Computed values

Co5Fe2Ni (I4/mmm), -1% uniaxial strain along [001] / DFT (LDA) / magnetic moment per atom: 1.5 μ_B/atom
rutile VO2 (P42/mnm), -2.4% uniaxial strain along [110] / hybrid DFT (HSE06) / magnetic moment per atom: 0.3 μ_B/atom
Au3Co (Pm-3m) / DFT (PBEsol) (remark: not the ground state; doubtful) / magnetic moment per atom: 0.4 μ_B/atom
BaFe2O14Sb4 (C2/c) / hybrid DFT (HSE06) / magnetic moment per atom: 0.4 μ_B/atom
MnNi4Pd3 (Immm) / DFT (PBEsol) / magnetic moment per atom: 0.9 μ_B/atom
Fe7Pd9 (I4/mmm), +1% biaxial strain in the (110) plane / TM (remark: not the ground state) / magnetic moment per atom: 0.2 μ_B/atom
Co2Ni (C2/m) / optPBE-vdW / magnetic moment per atom: 1.3 μ_B/atom
Cr2HgO4 (I4_1/amd) / HISS / magnetic moment per atom: 0.0 μ_B/atom
PdRu6Sn4 (P3m1), at 3 GPa / DFT (r2SCAN) / magnetic moment per atom: 0.3 μ_B/atom
Fe2InO (I41/amd) / BEEF-vdW (remark: not the ground state) / magnetic moment per atom: 0.0 μ_B/atom
AgF6Ru (R-3), -2.4% uniaxial strain along [0001] / hybrid DFT (HSE06) / magnetic moment per atom: 0.4 μ_B/atom
Fe7Sn7F34 (C2/m), on the lattice of Fe7Pb7F34 / hybrid DFT (HSE06) / magnetic moment per atom: 0.7 μ_B/atom
S3SeSnV (Ima2), -2% biaxial strain in the (001) plane / HSE03 / magnetic moment per atom: 0.2 μ_B/atom
BaMg2LaMn (P4/mmm) / PBEsol+SOC / magnetic moment per atom: 0.3 μ_B/atom
CrO2Sn (P6_3/mmc), spins parallel / MS0 / magnetic moment per atom: 0.7 μ_B/atom
Cl6CrMn2 (C2/m) / DFT (LDA) / magnetic moment per atom: 1.6 μ_B/atom